First-principles data

| Formula | System | Theory | Remark | Result |
|---|---|---|---|---|
| amorphous HfO2 on amorphous In2O3 | In atom (bonded to 4 O at 2.04 to 2.12 Å and 1 F at 2.21 Å; bonded to the added F; 0.7 Å into the amorphous HfO2 from the interface) at an O vacancy with added F (charge +1; 2.3 Å into the amorphous HfO2 from the interface) in a stack | HSE06 ΔSCF | atoms' shifts narrowly missed their lab check; one small model of the interface; includes this model's interface dipole | ΔEB(In 3d) referenced to the average line position inside the a-In2O3 layer without the defect 0.39 eV |
| amorphous 3:2:1 indium-gallium-zinc oxide | In atom (with a share of the trapped electrons; neighbours O at 2.14, 2.17, 2.21 and 2.37 Å; nearest metal Ga at 2.63 Å; 2.1 Å from the defect) at an O vacancy holding one H (charge -1; as H on metal; the missing O was bonded to 2 In, 1 Ga and 1 Zn; nearest metals Ga at 1.6 Å, In at 2.1 Å, In at 2.2 Å, Zn at 2.9 Å and Zn at 3.0 Å) | LAK ΔSCF on r2SCAN geometries | not checked against measurements; a learned potential made the glass; it may ionize in a larger cell; metals trap two of the electrons, and in HSE06 such forms are almost never as stable as charge +1; without the cell's charged background, about 0.2 eV higher per unit of positive charge | In 3d XPS binding energy shift vs. the mean over In atoms in the defect-free film -0.64 eV |
| amorphous 4:2:3 indium-gallium-zinc oxide | In atom (with a share of the trapped electrons; neighbours O at 2.13, 2.18, 2.36, 2.38 and 2.58 Å; nearest metal In at 2.84 Å; 1.78 Å from the defect) at an O vacancy holding one H (charge -1; as H on metal; the missing O was bonded to 2 In and 1 Ga; nearest metals In at 1.8 Å, In at 1.8 Å, Ga at 2.1 Å, In at 3.1 Å and Ga at 3.2 Å) | HSE06 ΔSCF on r2SCAN geometries | not checked against measurements; a learned potential made the glass; it may ionize in a larger cell; metals trap two of the electrons, and in HSE06 such forms are almost never as stable as charge +1; without the cell's charged background, about 0.2 eV higher per unit of positive charge | In 3d XPS binding energy shift vs. the mean over In atoms in the defect-free film -0.45 eV |
| amorphous 5:1:6 indium-gallium-zinc oxide | metal with a share of the trapped electrons at interstitial H (charge -1; with two electrons trapped on metals) | r2SCAN ΔSCF | not checked against measurements; a learned potential made the glass; without the cell's charged background, about 0.2 eV higher per unit of positive charge; most sites may ionize in a larger cell; some sites aren't minima in HSE06; most sites include a lasting rearrangement of the glass; most sites are probably less stable than at charge +1 | In 3d binding energy minus its mean value in the defect-free film (averaged over 34 In sites) -0.43 eV; minimum In 3d core-level binding-energy shift over 34 In sites (relative to the In mean in the defect-free film) -0.74 eV; In 3d BE shift vs. the defect-free film's In mean (highest of 34 sites occupied by In) -0.11 eV; mean In 3d core-level binding-energy shift over the 13 sites bonded to 3 O (relative to the In mean in the defect-free film) -0.42 eV; mean In 3d core-level binding-energy shift over the 15 sites bonded to 4 O (relative to the In mean in the defect-free film) -0.41 eV; mean In 3d core-level binding-energy shift over the 6 sites bonded to 5 O (relative to the In mean in the defect-free film) -0.50 eV |
| amorphous In-Ga-Zn oxide (In:Ga:Zn = 4:1:1) | In atom (neighbours O at 2.07, 2.09, 2.11, 2.14 and 2.15 Å; nearest metal In at 2.96 Å; 2.2 Å from the defect) at an O vacancy (charge +2; the missing O was bonded to 4 In; nearest metals In at 2.2 Å, In at 2.5 Å, In at 2.5 Å, In at 2.6 Å and In at 3.1 Å) | LAK ΔSCF on r2SCAN geometries | not checked against measurements; a learned potential made the glass; without the cell's charged background, about 0.2 eV higher per unit of positive charge | In 3d XPS binding energy shift vs. the mean over In atoms in the defect-free film 0.50 eV |
| amorphous In-Ga oxide (In:Ga = 1:5) | In atom (with a share of the trapped electrons; neighbours O at 2.11, 2.18, 2.22 and 2.47 Å; nearest metal Ga at 2.68 Å; 3.66 Å from the defect) at interstitial H (charge -1; as a hydroxyl; nearest metals Ga at 2.2 Å, Ga at 2.3 Å, Ga at 2.3 Å, Ga at 2.6 Å and Ga at 2.7 Å) | LAK ΔSCF on r2SCAN geometries | not checked against measurements; a learned potential made the glass; metals trap two of the electrons, and in HSE06 such forms are almost never as stable as charge +1; includes a lasting rearrangement of the glass; without the cell's charged background, about 0.2 eV higher per unit of positive charge | In 3d XPS binding energy shift vs. the mean over In atoms in the defect-free film -0.38 eV |
| SiO2 on InGaZnO4 (both amorphous) | In atom (bonded to 6 O at 2.03 to 2.27 Å; bonded to the added O; 4.6 Å into the amorphous InGaZnO4 from the interface) at interstitial O (charge -2; 3.6 Å into the amorphous InGaZnO4 from the interface) in a stack | r2SCAN ΔSCF on HSE06 geometries | atoms' shifts narrowly missed their lab check; one small model of the interface; includes a wider rearrangement of the stack | In 3d core-level shift relative to the same atom in the defect-free structure -0.89 eV |
| amorphous 3:1:1 indium-gallium-zinc oxide | In atom (with a share of the trapped electrons; neighbours O at 2.16, 2.17 and 2.22 Å; nearest metal In at 3.04 Å; 2.89 Å from the defect) at interstitial H (charge -1; as a hydroxyl; nearest metals Ga at 2.4 Å, Zn at 2.5 Å, In at 2.6 Å, In at 2.8 Å and In at 2.9 Å) | LAK ΔSCF on r2SCAN geometries | not checked against measurements; a learned potential made the glass; it may ionize in a larger cell; metals trap two of the electrons, and in HSE06 such forms are almost never as stable as charge +1; includes a lasting rearrangement of the glass; without the cell's charged background, about 0.2 eV higher per unit of positive charge | In 3d XPS binding energy shift vs. the mean over In atoms in the defect-free film -0.40 eV |